* amorphous In-Ga-O with In:Ga = 1:2, Ga atom (bonded to 4 O; to 5 O without the defect; 2.47 Å from the defect) at interstitial H (charge -1; as a hydroxyl; nearest metals Ga at 2.4 Å, Ga at 2.5 Å, Ga at 2.5 Å, In at 2.9 Å and Ga at 3.2 Å): r2SCAN (remark: such values missed their lab check; a learned potential made the glass; metals trap two of the electrons, and in HSE06 such forms are almost never as stable as charge +1; the sign means little, as η is near 1) quadrupole coupling C_Q of ⁷¹Ga 16.5 MHz, field-gradient asymmetry η 0.98
* amorphous In-Ga-Zn oxide (In:Ga:Zn = 3:1:1), Ga atom (neighbours O at 1.82, 1.88 and 1.92 Å; H at 1.62 Å; nearest metal Ga at 3.09 Å; 1.62 Å from the defect) at an O vacancy holding two H (charge +2; as one H on metal and a hydroxyl; the missing O was bonded to 2 In and 1 Ga; nearest metals Ga at 1.7 Å, In at 2.3 Å, In at 2.9 Å, In at 3.3 Å and Zn at 3.4 Å): LAK on r2SCAN geometries (remark: such values missed their lab check; a learned potential made the glass; includes a lasting rearrangement of the glass) quadrupole coupling C_Q of ⁷¹Ga 17.0 MHz, field-gradient asymmetry η 0.61
* amorphous oxide with a metal composition of In:Ga:Zn = 1:2:1, Ga atom (bonded to 4 O at 1.81 to 1.93 Å), quenched structure 7, no defects: HSE06 on r2SCAN geometries (remark: such values missed their lab check; a learned potential made the glass) quadrupole coupling C_Q of ⁷¹Ga 19.8 MHz
* amorphous oxide with a metal composition of In:Ga:Zn = 3:2:1, Ga atom (bonded to 4 O at 1.81 to 1.91 Å), quenched structure 8, no defects: HSE06 on r2SCAN geometries (remark: such values missed their lab check; a learned potential made the glass) quadrupole coupling C_Q of ⁷¹Ga 22.3 MHz
* amorphous Ga-Zn-O with Ga:Zn = 2:1, Ga atom (with a share of the trapped electrons; neighbours O at 1.86, 1.88 and 2.03 Å; nearest metal Ga at 2.39 Å; 1.89 Å from the defect) at an O vacancy (charge 0; the missing O was bonded to 3 Ga; nearest metals Ga at 1.4 Å, Ga at 1.9 Å, Ga at 2.7 Å, Zn at 3.2 Å and Ga at 3.5 Å): r2SCAN (remark: such values missed their lab check; a learned potential made the glass; the sign means little, as η is near 1) quadrupole coupling C_Q of ⁷¹Ga -31.1 MHz, field-gradient asymmetry η 0.98
* amorphous Ga-Zn oxide (Ga:Zn = 5:1), Ga atom (bonded to 4 O; to 5 O without the defect; 3.87 Å from the defect) at an O vacancy holding one H (charge -1; as H on metal; the missing O was bonded to 3 Ga; nearest metals Ga at 1.9 Å, Ga at 2.0 Å, Ga at 2.5 Å, Ga at 2.9 Å and Zn at 3.0 Å): HSE06 on r2SCAN geometries (remark: such values missed their lab check; a learned potential made the glass; metals trap two of the electrons; includes a lasting rearrangement of the glass) quadrupole coupling C_Q of ⁷¹Ga 23.6 MHz
* amorphous oxide with a metal composition of In:Ga:Zn = 3:1:2, Ga atom (with a share of the trapped electrons; neighbours O at 1.87, 1.88 and 1.91 Å; nearest metal In at 2.73 Å; 2.6 Å from the defect) at interstitial H (charge -1; as a hydroxyl; nearest metals Ga at 2.6 Å, In at 2.7 Å, In at 2.7 Å, Zn at 2.8 Å and Zn at 2.8 Å): HSE06 on r2SCAN geometries (remark: such values missed their lab check; a learned potential made the glass; metals trap two of the electrons, and in HSE06 such forms are almost never as stable as charge +1; includes a lasting rearrangement of the glass) quadrupole coupling C_Q of ⁷¹Ga 17.2 MHz, field-gradient asymmetry η 0.29
* a-Ga₂O₃, Ga atom (with a share of the trapped electrons; neighbours O at 1.93, 1.94 and 2.18 Å; nearest metal Ga at 2.45 Å; 2.33 Å from the defect) at an O vacancy (charge 0; the missing O was bonded to 3 Ga; nearest metals Ga at 2.1 Å, Ga at 2.1 Å, Ga at 2.3 Å, Ga at 3.0 Å and Ga at 3.2 Å): r2SCAN (remark: such values missed their lab check; a learned potential made the glass) quadrupole coupling C_Q of ⁷¹Ga 35.5 MHz, field-gradient asymmetry η 0.72